Calculated properties

| Formula | Symmetry | Theory | Bulk modulus B [GPa] |
|---|---|---|---|
| Mo2SeS3 | P-6m2 | r2SCAN+rVV10 | 56 |